Calculated properties

Crystal & Symmetry & Method & Magnetic anisotropy energy density [MJ/m³] & Magnetocrystalline anisotropy energy [meV per magnetic atom] \\
\hline
Ca2Mn(BO3)2 & P-1 & r2SCAN + SOC & 0.0083 & 0.0062 \\